Calculated properties

DFT (PBEsol) run on HfTiCN (P3m1) finished: c13 = 80.06 GPa, c33 = 653.8 GPa, c44 = 11.02 GPa, Drude ħω_p (rms average over x, y and z) = 4.058 eV, intraband plasma frequency ωp (E ∥ ab) = 3.723 eV, c-axis unscreened plasma energy = 4.657 eV
PET-MAD-S 1.6+D3(BJ) (machine-learned potential) run on NaLi2F3 (Immm) finished: V/N = 9.3 Å³ per atom